Simulation summary

DFT (PBE) gives Ir3Na3O12Sr2 (space group No. 189) a maximum local moment m_max of 0.47 μ_B, a volume magnetization μ_0M of 0.06 T, a magnitude of the spin polarisation P at the Fermi energy of 28 % and a ferromagnetic stabilization energy relative to the lowest competing magnetic order of -1 meV per magnetic atom.
r2SCAN+U gives CoCrLu2O6 (space group No. 14) a maximum local moment m_max of 2.39 μ_B, a volume magnetization μ_0M of 0.34 T and a ferromagnetic stabilization energy relative to the lowest competing magnetic order of 26 meV per magnetic atom.
hybrid DFT (HSE06) predicts that FeNiO5P (space group No. 15) has a maximum local moment m_max of 4.02 μ_B, a volume magnetization μ_0M of 0.00 T and a ferromagnetic stabilization energy relative to the lowest competing magnetic order of -59 meV per magnetic atom.
r2SCAN+U gives ZnAlCrO4 (space group P-4m2) a maximum local moment m_max of 2.42 μ_B, a volume magnetization μ_0M of 0.00 T and a ferromagnetic stabilization energy relative to the lowest competing magnetic order of -27.6 meV per magnetic atom.
hybrid DFT (HSE06) gives MnO6RuSr2 (space group No. 87) a maximum local moment m_max of 3.22 μ_B and a volume magnetization μ_0M of 0.00 T.
r2SCAN+U predicts that Cs5Co2O7 (space group P21) (remark: the magnetic order is undecided) has a maximum local moment m_max of 2.87 μ_B, a volume magnetization μ_0M of 0.00 T and a ferromagnetic stabilization energy relative to the lowest competing magnetic order of -121 meV per magnetic atom.
DFT (PBE) gives CaEu3Pt4 (space group No. 25) a maximum local moment m_max of 6.63 μ_B, a volume magnetization μ_0M of 0.00 T and a magnitude of the spin polarisation P at the Fermi energy of 0.0 %.
DFT (r2SCAN) gives Ag2Gd2Zn (space group No. 127) a maximum local moment m_max of 7.31 μ_B, a volume magnetization μ_0M of 1.61 T, a magnitude of the spin polarisation P at the Fermi energy of 23 % and a ferromagnetic stabilization energy relative to the lowest competing magnetic order of 40 meV per magnetic atom.
r2SCAN+U gives Na2NiTiO4 (space group P2/c) a maximum local moment m_max of 1.68 μ_B, a volume magnetization μ_0M of 0.00 T and a ferromagnetic stabilization energy relative to the lowest competing magnetic order of -2 meV per magnetic atom.
DFT (r2SCAN) gives cubic Laves phase Ir2Sr a maximum local moment m_max of 0.26 μ_B, a volume magnetization μ_0M of 0.10 T, a magnitude of the spin polarisation P at the Fermi energy of 4 % and a ferromagnetic stabilization energy relative to the lowest competing magnetic order of 6 meV per magnetic atom.
r2SCAN+rVV10 predicts that Cs2Ag2CrSe4 (space group Ibam) (remark: the magnetic order is undecided) has a maximum local moment m_max of 2.14 μ_B, a volume magnetization μ_0M of 0.09 T and a ferromagnetic stabilization energy relative to the lowest competing magnetic order of 1 meV per magnetic atom.
In the lab, Co3Pt (hexagonal, P63/mmc) shows a saturation magnetisation of 1.382 T. DFT (r2SCAN) gives Co3Pt (space group No. 194) a maximum local moment m_max of 2.09 μ_B, a volume magnetization μ_0M of 1.47 T, a magnitude of the spin polarisation P at the Fermi energy of 58 % and a ferromagnetic stabilization energy relative to the lowest competing magnetic order of 148 meV per magnetic atom.